Ni10AlGaAs2 (space group I4/mmm) | PBEsol+DMFT | largest lasting moment of a d shell in the paramagnet 0.047 μB | largest instantaneous moment of a d shell 0.994 μB | mass enhancement of the quasiparticles 1.357
FeCoRuGe (space group P3m1), P3m1 ordering, 33% unlike pairs | PBEsol+DMFT | largest lasting moment of a d shell in the paramagnet 2.723 μB | largest instantaneous moment of a d shell 2.902 μB
Cr2P2O7 (space group C2/m) | PBEsol+DMFT | largest lasting moment of a d shell in the paramagnet 3.920 μB | largest instantaneous moment of a d shell 3.963 μB
Fe5GaPb2 (space group I4/mmm) | PBEsol+DMFT | largest lasting moment of a d shell in the paramagnet 2.229 μB | largest instantaneous moment of a d shell 2.534 μB